[DFT-r2SCAN] Ti2SiC in P4/mmm: volume per atom = 13.3 Å³ per atom
[MACE-MPA-0 (machine-learned potential)] Cs2SiH6 in Fm-3m: volume per atom = 17.7 Å³ per atom
[r²SCAN+rVV10] LuScTe3 in Cmc21: volume per atom = 31.9 Å³ per atom
[DFT (LDA)] AlZn2PdLa in Imm2: volume per atom = 18.5 Å³ per atom